PBEsol ΔSCF on r²SCAN+rVV10 geometries predicts that a C atom (bonded to 2 H, C and Ga; C-C 1.53 Å, C-Ga 1.98 Å; one of 2 alike) of intact adsorbed GaEt3 on hydroxylated m-ZrO2(-111) at a bridging OH coverage of 4.5 nm⁻² (adsorption density 0.75 nm⁻²) (remark: not checked against measurements; a bond of the surface opens) has a core-level C 1s binding-energy shift (relative to C bonded to 2 H, C and Ga in gaseous GaEt3) of -1.47 eV.

DLPNO-CCSD(T)/CBS//B3LYP-D4 plus ωB97M-V/SMD solvation gives the aqueous reaction Si(NH2)3-NH2 + F⁻ (Si–N cleavage, SiN_x cluster model) (4 additional explicit water molecules, 1 M etchant, associative mechanism) (remark: this method missed its lab check; ωB97M-V's Si-N barriers are far below those from measured etch rates) a Gibbs energy barrier at 25 °C (largest rise from the reactants or any minimum reached first) of 58.1 kJ/mol and a log10 of the Eyring rate per bond in s⁻¹ (25 °C, 1 mol/L of etchant) of 2.6.

DFT-HSE06 gives a Fe substitutional on Al (Fe_Al) in rhombohedral AlLaO3 (R-3c, No. 167) (most favourable atomic arrangement for each defect charge) (remark: rough, as the host's stress is far from linear; the spin is unsure; the supercell may bias an open shell's anisotropy; not checked against measurements) a lowest principal value of the elastic dipole (positive if it expands the crystal) (charge +1, Fermi level at the valence band top) of -0.8 eV, a middle principal value of the elastic dipole (positive if it expands the crystal) (charge +1, Fermi level at the valence band top) of -0.2 eV and a highest principal value of the elastic dipole (positive if it expands the crystal) (charge +1, Fermi level at the valence band top) of 0.8 eV.

r²SCAN ΔSCF on r²SCAN+rVV10 geometries predicts that a C atom (in C14H17Ru; bonded to H, 2 C and Ru, and to Ru of the surface; one of 2 alike) of the adsorbed product of the step Ru(EtCp)2 → C14H17Ru* + H* (Ru(EtCp)2 dissociates at a C-H bond of an ethyl's CH3) on clean (0001) surface of ruthenium (adsorption density 0.99 nm⁻²) (remark: not checked against measurements; the product may have lower forms) has a core-level C 1s binding-energy shift (relative to C bonded to H, 2 C and Ru in gaseous Ru(EtCp)2, the lower in binding energy of 2 such, after adding the adsorbate-free surface's work function) of 0.38 eV, an initial-state part of the C 1s shift (relative to C bonded to H, 2 C and Ru in gaseous Ru(EtCp)2, the lower in binding energy of 2 such, after adding the adsorbate-free surface's work function) of 2.50 eV and a final-state (screening) part of the C 1s shift (relative to C bonded to H, 2 C and Ru in gaseous Ru(EtCp)2, the lower in binding energy of 2 such, after adding the adsorbate-free surface's work function) of -2.12 eV.

DFT-HSE06 gives F at an interstitial site neighboring a Cd substitutional on Ga (F_i–Cd_Ga) in wurtzite GaN (spin-1/2 center with charge -1 and roughly C1 symmetry) a net spin on all the Cd atoms of 0.02 electrons, a net spin on all the F atoms of 0.04 electrons, a net spin on all the Ga atoms of -0.01 electrons and a net spin on all the N atoms of 0.94 electrons.

HSE06 on r²SCAN geometries gives an H atom (of a hydroxyl; nearest O at 0.967 and 2.15 Å; its O has Ga at 1.91 Å (which has 4 O), Ga at 2.12 Å (5 O)) at interstitial H (charge -1; as a hydroxyl; nearest metals Ga at 2.6 Å, Ga at 2.7 Å, In at 2.9 Å, Ga at 3.0 Å and Ga at 3.4 Å) in a-InGaZnO4 (remark: such values missed their lab check, which had only other elements; a learned potential made the glass; metals trap two of the electrons, and in HSE06 such forms are almost never as stable as charge +1; includes a lasting rearrangement of the glass) a quadrupole coupling C_Q of ²H of 0.294 MHz and a field-gradient asymmetry η of 0.05.

harmonic transition-state theory on RPBE//rev-vdW-DF2 predicts that the reaction PtCl2(CO)2* → PtCl(CO)2* + Cl* on Si-terminated PtSi(011) (axes b < a < c) precovered with 5.7 I per nm² (1.58 nm² cell) (remark: the surface itself rearranges; it may split as it lands; the barrier may be far too high, as the top wasn't joined to the reactant; no saddle, as the path falls straight to the products; may be too fast, as any rise to the separated fragments isn't counted; the reactant is unbound in this method, so this means little) has a log10 of the forward rate constant in s⁻¹ (200 °C) of -8.2, a log10 of the forward rate constant in s⁻¹ (300 °C) of -4.7 and a log10 of the forward rate constant in s⁻¹ (400 °C) of -2.1.

ωB97M-V/SMD//B3LYP-D4 predicts that the solution-phase hydrolysis, assisted by acetic acid, of the Si-N bond of Si(NHSiH3)2F-NHSiH3 as a cluster model of silicon nitride (3 additional explicit water molecules, 1 M etchant, associative mechanism) (remark: this method missed its lab check; in ωB97M-V/SMD it lies below a neighboring minimum, so is no barrier from that side) has a Gibbs energy of the third transition state relative to the separated reactants (H transfer, 25 °C) of 23.0 kJ/mol.

DFT-r2SCAN predicts that an O atom (bonded to 2 Ga; 3.01 Å from the defect) at interstitial H (charge -1; as H on metal; nearest metals Ga at 1.9 Å, In at 1.9 Å, Ga at 3.0 Å, Ga at 3.2 Å and Ga at 3.5 Å) in amorphous In-Ga oxide (In:Ga = 1:5) (remark: such values missed their lab check; a learned potential made the glass; usually not the lowest form at this charge) has a quadrupole coupling C_Q of ¹⁷O of 5.08 MHz and a field-gradient asymmetry η of 0.66.

r²SCAN+rVV10 with PBEsol's Born charges and ε∞ predicts that Al/Mo co-substituted rutile TiO2 (2 Al and 1 Mo per 8 f.u., each replacing one Ti) (most stable configuration found, fully relaxed cell, orthorhombic Imm2, parent rutile axes with a ≤ b, monodomain, constant strain, T = 0 K) (remark: this method missed its lab check; another form of the cell is lower in this method; functionals give different space groups; the cell is polar, so this may be a frozen ferroelectric's response; undoped rutile TiO2 comes out much too soft) has a mean static permittivity of 85.1, a static permittivity along a of 98.1, a static permittivity along b of 98.1 and a static permittivity along c of 58.9.

r²SCAN+rVV10//rev-vdW-DF2 predicts that Si3H8* dissociation to SiH3SiH2SiH2* and H* on C6H6-precovered (1.7 nm⁻²), Si-terminated C54-TiSi2(111) (1.82 nm² surface supercell) (remark: the same calculation in rev-vdW-DF2 missed its lab check on clean surfaces' barriers; the saddle is mainly another motion than the bond's breaking; the clean surface's cell may differ in width) has an energy of the transition state less that on the clean surface, both relative to the gas of -0.28 eV.

r²SCAN-D4/SMD//B3LYP-D4 predicts that cleavage of the Si-O bond of Si(OH)2-O by H2O in aqueous solution, ring Si(OH)2O(SiH2O) (cluster model of strained SiO2) (+3 explicit H2O, pure H2O, associative) (remark: this method missed its lab check; no saddle was found, so a constrained structure stands in for it) has a Gibbs energy of the third transition state relative to the separated reactants (Si-O breaks, 25 °C) of 18.2 kJ/mol.

HSE06 ΔSCF on r²SCAN+rVV10 geometries gives an N atom (in a molecule with no bond to the surface; bonded to 2 H and C; accepting an H bond from O) of intact adsorbed ethylenediamine on α-cristobalite SiO2(101) surface with 4.9 single silanol groups per nm² (adsorption density 0.61 nm⁻²) (remark: its lab check passed, but had no case like this) a core-level N 1s binding energy (from the vacuum level of the adsorbate-free surface, calibrated to one measured line) of 405.88 eV.

ωB97X-D3(BJ) gives the gas-phase formation of Nb(SiCl3)Br4 and SiBrCl3 from NbBr5 and Si2Cl6 by silylation an activation entropy at 298 K and 1 bar (from separated reactants, singlet path) of -202.3 J/(mol K) and a zero-point contribution to the activation enthalpy (from separated reactants, singlet path) of 1.3 kJ/mol.

transition-state theory on PBEsol with r²SCAN+rVV10's prefactor gives Ga/1T-PtSe2 monolayer (single adatom) (remark: the same calculation in r2SCAN+rVV10 missed its lab check on barriers) a rate per path of hopping in the easiest direction (25 °C) of 3.7e+07 s⁻¹, a rate per path of hopping in the easiest direction (100 °C) of 3.4e+08 s⁻¹, a rate per path of hopping in the easiest direction (250 °C) of 4.4e+09 s⁻¹ and a rate per path of hopping in the easiest direction (400 °C) of 1.8e+10 s⁻¹.

TASK on r²SCAN+rVV10 geometries gives a polar Pca2_1 Hf0.5Zr0.5O2(001) slab between the Ta faces of two TaN(111) electrodes shorted together (thickness 8 cation planes, ordered alloy, NaCl-type TaN strained to the film, abrupt single-domain model, cubic fluorite as the polarization reference, top interface with 1/2 additional F per outermost cation, polarization up (toward the top)) (remark: not checked against measurements; an electrode reconstructed) an out-of-plane electric field in the film (negative if it opposes the polarization) of -2.1 MV/cm.

HSE06 on r²SCAN+rVV10 geometries predicts that HfO2:Y (Pca2₁, 6.25% cation-site substitution, 1.56% of O sites vacant for charge balance) ((111) epitaxial film, biaxial strain of -2%, alloy modelled by one Hf30Y2O63 SQS, spatially uniform switching by oxygen transit through the metal planes, via Pbcm) (remark: not checked against measurements) has a switching barrier of 177.3 meV per formula unit.

DFT-HSE06 predicts that a missing Ge atom neighboring a P substitutional on Ge (v_Ge–P_Ge) in zinc-blende Si0.5Ge0.5 (atomically ordered alloy, net magnetization 1 μB/cell (q = 0), 0 μB/cell (q = -1)) (remark: the same atoms are lower as another defect; it has rearranged away from the named sites; other motions may carry the capture; the carrier changes its orbital on the way; one vibration describes it poorly; such barriers missed their lab check, and real ones can be far lower) has a Marcus capture barrier (electron capture at charge 0) of 0.10 eV.

HSE06 ΔSCF gives a Si atom (bonded to 1 H at 1.76 Å and 3 C at 1.83 to 1.87 Å; bonded to the added H; 6.1 Å into the 4H-SiC from the interface at the Si face (0001) of 4H-SiC) at interstitial H (charge +1; 4.6 Å into the 4H-SiC from the interface at the Si face (0001) of 4H-SiC) in a stack of Al2O3 film on (0001)-oriented 4H-SiC (remark: atoms' shifts narrowly missed their lab check; one small model of the interface; the frozen core made Si's shifts 12% too large in test molecules) a core-level Si 2p binding-energy shift (relative to the same atom without the defect) of 1.16 eV.

harmonic transition-state theory on RPBE//rev-vdW-DF2 gives the reaction Al(N(CH3)2)3* → Al(N(CH3)2)2* + N(CH3)2* on Al-terminated θ-CuAl2(001) precovered with 3.8 N(CH3)2 per nm² (1.83 nm² surface supercell) (remark: the surface itself rearranges; the layer rearranges into a higher form than its reference, and a lower one may exist; may be too fast, as any rise to the separated fragments isn't counted) a log10 of the reaction probability per collision from the gas (300 °C, if the layer doesn't block it) of -38.9.

DFT-r2SCAN gives an O atom (bonded to 1 In, 1 Ga and 1 Zn; 3.87 Å from the defect) at interstitial H (charge -1; as a hydroxyl; nearest metals In at 2.4 Å, Ga at 2.5 Å, In at 2.5 Å, In at 2.6 Å and Zn at 2.7 Å) in amorphous indium gallium zinc oxide with an atomic ratio of In:Ga:Zn = 4:1:1 (remark: such values missed their lab check; a learned potential made the glass; it may ionize in a larger cell; metals trap two of the electrons, and in HSE06 such forms are almost never as stable as charge +1; includes a lasting rearrangement of the glass; the sign means little, as η is near 1) a quadrupole coupling C_Q of ¹⁷O of 3.62 MHz and a field-gradient asymmetry η of 0.91.

optB88-vdW//rev-vdW-DF2 predicts that adsorbed HCOOH on Ir(100) (remark: the same calculation in rev-vdW-DF2 missed its lab check on binding energies) has a harmonic free energy of adsorption at 10 Pa (200 °C) of 0.33 eV, a harmonic free energy of adsorption at 10 Pa (300 °C) of 0.58 eV and a harmonic free energy of adsorption at 10 Pa (400 °C) of 0.82 eV.

HISS predicts that the Ga interstitial at the a-SiO2/a-InGaZnO4 interface, structural model 2 (0.9 Å into the amorphous InGaZnO4 from interface 2, bonded to 5 O at charge +3, bonded to 3 O + 1 Si at charge +1, Fermi level at the VBM of amorphous InGaZnO4, against α-Ga) (remark: one site in one model; not converged with the cell's size; its depth differs with its charge; a hybrid's energy for a metal is a doubtful reference; not checked against measurements) has a formation energy (charge +2) of -4.03 eV.

DFT-r2SCAN predicts that a N substitutional on O neighboring a Mg substitutional on Hf (N_O–Mg_Hf) in o-HfO2 (Pca2_1, No. 29) (defect charge +3, O site with CN = 3, C1 point symmetry) has a mean distance from N to 2 O neighbours (for the defect's N) of 1.266 Å and a net spin moment of 0 μB.

B3LYP-D4/C-PCM gives the second transition state for H3PO4-assisted hydrolysis of the Si–N bond in the silicon nitride cluster model Si(NH2)(OH)2-NH2 in aqueous solution (3 further explicit waters, etchant at 1 mol/L, associative path; at this point: 2 H transfers) a Si-N distance (bond to the leaving group) of 1.761 Å and a magnitude of the imaginary frequency of 681 cm-1.

r²SCAN+rVV10 on rev-vdW-DF2 geometries predicts that an ordered monolayer of the carboxylic acid C19H38O2 (R-COOH → RCOO* + ½ H2, R = octadecyl) on bare Pd(111) (4.36 molecules per nm², 2 per cell) (remark: not checked against measurements; r2SCAN+rVV10's magnetism here may be an artefact) has a reaction energy per molecule (from the uncoated surface and the gas, negative if favourable) of -1.98 eV and a work function of the uncoated surface of 5.34 eV.

PW6B95-D3(BJ)//ωB97X-D3(BJ) predicts that gaseous Ru(C2H5)Cl3 (remark: a ground state's spin is unsure) has an energy of the triplet relative to the singlet of 2.0 kJ/mol.

r²SCAN+rVV10 gives a regular Si-O bond near the HfO2/Si(001) interface (0.4 Å into the Si from interface 1, the upper (001) face of Si against HfO2, total charge 0, reaction: among the atoms of Si-O + HF, a step that breaks Si-O, Hf-O, O-Hf, O-H, Hf-F, Hf-O, O-Hf, Hf-O and Hf-F and forms Si-F, O-H, O-Hf, O-Hf, Hf-O, Hf-O and O-Hf) (remark: one path at one site in one model; a more direct path may be much lower; may include a change elsewhere in the stack; not checked against measurements) a forward barrier of 2.54 eV and a reverse barrier of 0.28 eV.

DFT-r2SCAN predicts that bcc Mo Σ9 (114)[1-10] symmetric tilt grain boundary, W diffusion (remark: this method missed its lab check) has an energy of the substitutional W above the most stable state of W there of 0.00 eV, an energy of the pair of substitutional W and a vacancy on Mo sites above the most stable state of W there of 1.67 eV and an energy of the W interstitial or interstitialcy above the most stable state of W there of 1.61 eV.

r²SCAN+rVV10 with PBEsol's Born charges and ε∞ predicts that rock-salt MgO with 4 Zn for Mg in 16 formula units (one quasi-random cell, stress-free, space group Fmm2, pseudocubic axes a ≤ b ≤ c, single domain at 0 K and fixed strain) (remark: this method missed its lab check; r2SCAN+rVV10 misses the rise in permittivity seen in real (Be,Mg)O films) has a mean static permittivity of 11.6, a static permittivity along a of 11.6, a static permittivity along b of 11.6 and a static permittivity along c of 11.6.

RPBE//rev-vdW-DF2 predicts that CH3CHCHC(CH3)O adsorbed on Al/Ru-terminated RuAl(110) (remark: the same calculation in rev-vdW-DF2 missed its lab check) has an adsorption energy (negative if bound) of -0.85 eV and a formation energy (against CH4(g), H2O(g) and H2(g)) of 5.11 eV.

DFT-HSE06 gives an oxygen divacancy (v_O–v_O) in zircon-type ZrSiO4 (spin-1/2 center with charge -3 and roughly C1 symmetry) a net spin on all the O atoms of 0.19 electrons, a net spin on all the Si atoms of 0.07 electrons and a net spin on all the Zr atoms of 0.73 electrons.